First-principles data

Calculations on ordered Cs0.75Rb0.25CO (Amm2) with revTPSS (remark: doubtful: it includes the strain energy of another functional's geometry) yield a mixing energy relative to CsCO and RbCO in the I4/mmm structure of 4.966 meV per atom.